{"formula": "rhombohedral Ba8Sr6Ir intermetallic", "sg": "R-3", "case": "(11-20) surface plane, thickness t = 11.4 Å", "xc": "PBEsol", "γ_surf [J m⁻²]": 0.39}